Calculated properties

PET-OMAD-S (machine-learned potential) run on Cd3PbS4 (space group Cm, monoclinic) finished: K_0 = 38 GPa